First-principles data

Compound & Space group & Functional & D$_{calc}$ [g/cc] & Decomposition energy (negative if stable) [meV per atom] \\
\hline
Y$_{2}$Te$_{5}$ & #63 & HSE06 hybrid DFT & 6.44 & 22 \\